compound & symmetry & case & functional & relative volume change at 21% shear strain [%] & relative volume change at 23.2% shear strain [%] & relative volume change at 24.5% shear strain [%] & relative volume change at 26.2% shear strain [%] & relative volume change at 28% shear strain [%] \\
\hline
AlN & P63mc & ordered alloy with Be on 1 of 8 Al sites, wurtzite structure, neutral Al7BeN8 cell of symmetry P3m1, in shear on (10-10) along [-12-10], other stresses relaxed & r2SCAN & -1.6 & -2.0 & -2.3 & -2.8 & -3.6 \\